{"compound": "Si3Ge", "space_group": "Fm-3m", "method": "PBEsol", "volume [Å³ per atom]": 15.4}
{"compound": "Rb3KBr4F4", "space_group": "Amm2", "method": "r2SCAN", "electron effective mass [electron masses]": 1.26}
{"compound": "KLiSnS2", "space_group": "C2/m, No. 12", "system": "under an applied pressure of 3 GPa", "method": "PET-MAD-S 1.6+D3(BJ) (machine-learned potential)", "volume [Å³ per atom]": 22.7}
{"compound": "C40 titanium disilicide", "space_group": "P6222, No. 180", "method": "optB88-vdW", "density of states within about 0.2 eV of the Fermi level [states/eV per atom]": 0.437}
{"compound": "TiSnO4", "space_group": "Cmmm", "method": "HSE06", "computed smallest direct gap [eV]": 3.468}
{"compound": "InGaP2", "space_group": "Cmmm, No. 65", "method": "r2SCAN+D3(BJ)-ATM", "mean electronic relative permittivity": 8.918, "long-wavelength refractive index (mean over directions)": 2.986}
{"compound": "Rb2Zn2OS2", "space_group": "C2/m, No. 12", "method": "GAM", "computed band gap [eV]": 2.28}
{"compound": "MgCd2ZnS4", "space_group": "R3m, No. 160", "method": "r2SCAN", "lowest optical phonon at the zone centre (negative if imaginary) [cm⁻¹]": 34.29}
{"compound": "VW3CN3", "space_group": "Amm2, No. 38", "method": "PBEsol", "elastic Debye temperature [K]": 645.3}
{"compound": "hcp elemental cadmium", "space_group": "P63/mmc, No. 194", "system": "uniaxial [11-20] strain of -1.5%", "method": "LDA", "remark": "without LO-TO splitting", "highest zone-center phonon [cm⁻¹]": 117}
{"compound": "Sr2Mg2SiGe", "space_group": "P4mm", "method": "SCAN", "density of states within about 0.2 eV of the Fermi level [states/eV per atom]": 0.052}
{"compound": "cubic Laves phase ZrCo2", "system": "uniaxial ε_[001] = +1.6%, ε⊥ = 0", "method": "PBEsol", "density of states within about 0.2 eV of the Fermi level [states/eV per atom]": 1.266, "Drude plasma energy (mean over directions) [eV]": 3.812, "Drude plasma energy (in the basal plane) [eV]": 3.796, "Drude plasma energy (along c) [eV]": 3.844, "resistivity times mean free path, ρλ (mean over directions) [10⁻¹⁶ Ω m²]": 8.402, "resistivity times mean free path, ρλ (in the basal plane) [10⁻¹⁶ Ω m²]": 8.488}
{"compound": "SnZnS2", "space_group": "R3m, No. 160", "system": "under an applied pressure of 1 GPa", "method": "rVV10", "volume [Å³ per atom]": 24.8}
{"compound": "AgCuIn2SeS3", "space_group": "P1, No. 1", "method": "r2SCAN", "density [g/cm³]": 5.061, "mean distance to the nearest neighbour [Å]": 2.400, "lattice constant a [Å]": 5.728, "lattice constant b [Å]": 5.748, "lattice constant c [Å]": 6.999, "mean distance from Se to its 4 nearest neighbours [Å]": 2.582}
{"compound": "Pd5AuCu2", "space_group": "I4/mmm, No. 139", "method": "r2SCAN", "density of states within about 0.2 eV of the Fermi level [states/eV per atom]": 0.815}
{"compound": "TiRhAu", "space_group": "C2/c", "system": "on the lattice of TiRhCu", "method": "r2SCAN", "density of states within about 0.2 eV of the Fermi level [states/eV per atom]": 0.394}